Calculated properties

DFT-PBE predicts that orthorhombic ordered W0.5Mo0.5O3 in Amm2, orthorhombic (at 6 GPa) has a cell volume per atom of 14 Å³ per atom.

SevenNet-l3i5 (machine-learned potential) predicts that InGa3N2As2 in Pm has a cell volume per atom of 18 Å³ per atom.